Calculated properties

## rhombohedral magnesium diiodide (MgI2) (space group R-3m), ultrathin sheet, N = 2 layers
LDA results
IP: 6.87 eV

## TiP-type zirconium monophosphide, substitutional B on the P site (BP) (site 1 of 2), 1 of 16 replaced
r2SCAN results
ΔE_sub: 1.72 eV

## tetragonal ordered Mg0.75Cd0.25Te (space group P-4m2), substitutional Sb on the Te site (SbTe) (next to 2 Cd and 2 Mg), 1 of 16 replaced
SCAN+rVV10 results
remark: doubtful: it includes the strain energy of another functional's geometry
ΔE_sub: 2.09 eV

## ZrTi4Co (space group P4/mmm), (101) surface, 11.4 Å film
r2SCAN results
mean nearest-neighbour distance: 2.674 Å
slab thickness between the outermost nuclei: 10.44 Å
shortest interatomic distance: 2.376 Å

## Ti5O2, (001) slab, thickness ≈ 8 Å
BEEF-vdW results
near-Fermi-level density of states (DOS, window half-width ≈ 0.2 eV): 0.889 states/eV per atom

## cubic Pd3In (space group Pm-3m), substitutional Cr on the In site (CrIn), 1 of 8 replaced
PBEsol results
remark: doubtful
total magnetization of the cell: 1.72 Bohr magnetons

## Ag8Te23SI8 (space group P1)
LDA results
calculated largest gap near E_F: 1.005 eV
calculated energy gap between occupied and unoccupied states: 1.005 eV

## MgIrGe (space group P4/nmm), (100) surface, 10.2 Å film
r2SCAN results
WF: 4.35 eV

## monoclinic Cu2HgSiSeTe3 (space group Cm), (010) facet, 8.5 Å thick
LDA results
remark: doubtful: the cells may differ in a second way, such as a distortion that only some of them made, so their differences needn't come from the stated change
IP: 5.35 eV

## rhombohedral silver aluminium diselenide (AgAlSe2) (space group R-3m), (10-10) facet, 5.4 Å thick
LDA results
remark: doubtful: it includes the strain energy of another functional's geometry
surface energy: 0.83 J/m2

## Ni2As (space group Fm-3m), (111) surface, 9.3 Å film
HSEsol results
near-Fermi-level density of states (DOS, window half-width ≈ 0.2 eV): 0.612 states/eV per atom

## orthorhombic YNiIn2 (space group Cmcm), substitutional Mn on the Ni site (MnNi), 1 of 8 replaced
r2SCAN results
ΔE_sub: 0.87 eV

## K2LiInAs2 (space group Cmce), (110) surface, 14.8 Å film
PBEsol results
calculated E_g^dir: 0.710 eV

## rhombohedral Ce5Fe2B6 (space group R-3m), neutral N interstitial defect (N_i), 52-atom host supercell, chemical potentials taken from the elemental phases
HSE06 results
remark: doubtful: it includes the strain energy of another functional's geometry
E_f: -2.73 eV

## trigonal SrH12O6Cl2 (space group P321), substitutional Br on the Cl site (BrCl), 1 of 4 replaced
PBEsol results
calculated largest gap near E_F: 4.779 eV
calculated energy gap between occupied and unoccupied states: 4.779 eV

## Ti3GeN (space group Cmcm), neutral N vacancy, 30-atom cell, from the pure elements
r2SCAN results
E_f: 4.62 eV

## orthorhombic CsNa2H2F (space group Immm), (010) facet, 9.2 Å thick
PET-MAD-S 1.6 (machine-learned potential) results
surface energy: 0.29 J/m2

## Y5Ag (space group P4/mmm)
WC results
calculated energy gap: 0.00 eV

## Cd2OS (space group I-42d)
HSE06 results
calculated E_g^dir: 1.339 eV

## orthorhombic V3Al (space group Cmmm)
WC results
near-Fermi-level density of states (DOS, window half-width ≈ 0.4 eV): 1.192 states/eV per atom

## 1T-titanium disulphide, substitutional Bi on the S site (BiS), 1 of 18 replaced
optB88-vdW results
remark: doubtful: it includes the strain energy of another functional's geometry
ΔE_sub: 2.20 eV

## In2Ga2S3Se3 (space group R3), neutral S-on-Se antisite, 40-atom cell, from the pure elements
PBEsol results
E_f: -0.25 eV

## cubic TiCu2 (space group Fd-3m)
v2-sregTM results
near-Fermi-level density of states (DOS, window half-width ≈ 0.4 eV): 1.055 states/eV per atom
degree of spin polarisation around E_F: 31.58 %
largest single-site spin moment (m_max): 1.095 Bohr magnetons

## triclinic SbAuF6 (space group P-1), neutral Au vacancy (VAu), supercell size: 32 atoms
PBEsol results
remark: doubtful
total magnetization of the cell: 1 Bohr magnetons